Simulation summary

We ran r²SCAN on HSE06 geometries on a Li-on-Ga substitution next to a Sc-on-Ga substitution (Li_Ga–Sc_Ga) in wurtzite gallium mononitride (No. 186) (charge -1, spin 1/2, about C1 symmetry, nucleus: Ga with 4 N at 1.92 to 1.95 Å, 1.95 Å from the atom with the most spin) (remark: the isotropic part lacks core polarization; in a test radical the isotropic part was over 25% off the all-electron value) and found that its isotropic hyperfine parameter a(⁶⁹Ga) is -94.9 MHz and its axial hyperfine coupling constant b of ⁶⁹Ga (with A∥ = a + 2b) is 2.41 MHz.
When the band of the symmetric C-H stretch of CH2 bonded to C and Zn (mixed with the C-H stretch of CH3 bonded to C; one mode per cell) at the reacting site after the step ZnEt2 → ZnEt* + Et* on (2×2)-O/Ru(0001), 0.25 ML in hcp hollow sites (slab model with a cell area of 1.0 nm²) is calculated with PBEsol (remark: not checked against measurements; the product may have lower forms), the out-of-plane IR intensity per cell is 2.2 km/mol.